Computed values

crystal & symmetry & method & volume [Å³ per atom] \\
\hline
hexagonal SnZn$_2$F$_6$ & No. 189 & SevenNet-0 (machine-learned potential) & 14.6 \\
tetragonal Pd$_5$Ni$_2$Sb & No. 139 & PET-OMat-S (machine-learned potential) & 14.8 \\